AM05 gives trigonal ZnSnSe in P3m1 an average DOS within approximately ±0.2 eV of the Fermi level of 0.345 states/eV per atom and a Fermi velocity averaged over the Fermi surface of 8.372 10⁵ m/s.